First-principles data

- PdPt8Ca2Sr [C2/m], neutral platinum vacancy (V(Pt)) (7-fold site), 36-atom cell: HSE density of states N(E) averaged over approximately E_F ± 0.4 eV 0.454 states/eV per atom